crystal & symmetry & case & lab value & theory & result \\
\hline
Ca$_2$Mn$_3$Ni$_3$Al$_2$B$_2$ & P6mm, #183 & - & - & r²SCAN & magnetic moment 0.00 μB per atom \\
CaMnZnP$_2$ & P2/m, #10 & - & - & HSE06 & calculated band gap 1.56 eV \\
CoRh2F12 & R-3 & - & - & r2SCAN+U+rVV10 & formation energy -1.71 eV per atom \\
Mn$_2$PN$_3$ & Cmc2$_1$, #36 & - & - & r²SCAN & magnetisation with spins free to turn 0.00 T; net moment per magnetic atom with spins free to turn 0.00 μB \\
Ni$_2$In$_2$O$_5$ & P1, #1 & - & - & r2SCAN+U & density 7.01 g/cm³; energy above competing phases 55 meV/atom \\
Li$_2$RuWO$_6$ & R3, #146 & - & - & r2SCAN+U & calculated band gap 0.00 eV \\
Ti$_2$SiO$_6$ & Pnma, #62 & - & - & r²SCAN & volume 10.9 Å³ per atom \\
BiTaCl$_8$ & C2/c, #15 & (100) surface & - & r2SCAN+rVV10 & surface energy 0.03 J/m² \\
Ca$_3$AlAs$_3$ & Cmce, #64 & - & - & G0W0 with spin-orbit coupling & calculated band gap 2.03 eV \\
Ga$_2$Si & Pmma, #51 & - & - & r²SCAN & volume 18.7 Å³ per atom \\
TcSi & P2$_1$3, #198 & - & density = 7.848 g/cm³ (X-ray) & revTPSS & density 7.91 g/cm³; states at Fermi level 0.71 per eV per atom \\
Zn$_2$HfGeO$_6$ & P2$_1$/c, #14 & - & - & r²SCAN & formation energy -2.32 eV per atom \\